Formula  Case  Theory  Remark  Desorption energy of the etching product [eV]
CoCl2 (10-14) with one CoCl2 unit added  reaction Co(py)2* + 2 Cl* → CoCl2(py)2(g) (py = pyridine) at the added Co atom (originally bonded to 4 Cl), 1.49 nm² cell  HSE06-D3(BJ)//r2SCAN+rVV10  not checked against measurements  1.66
five-coordinate site of ScF3(100)  reaction Sc(Me2amd)* + 2 F* → Sc vacancy + ScF2(Me2amd)(g) (Me2amd = N,N'-dimethylacetamidinate) at a top Sc atom (originally bonded to 5 F), 1.62 nm² cell  ωB97M-V//r2SCAN+rVV10  not checked against measurements; the vacancy's form may be peculiar to r2SCAN+rVV10  5.60
LaF3 (0001)  reaction La(SCH3)* + 2 F* → La vacancy + LaF2(SCH3)(g) at a top La atom (originally bonded to 9 F), 1.33 nm² cell  rev-vdW-DF2//r2SCAN+rVV10  not checked against measurements  5.62
amorphous form of AlOF  reaction Al(NMe2)2* + F* → Al vacancy + AlF(NMe2)2(g) at a top Al atom (originally bonded to 4 F and 2 O), in a rebuilt form of the surface, 1.39 nm² cell  r2SCAN+rVV10  not checked against measurements; one site of one small amorphous model  5.87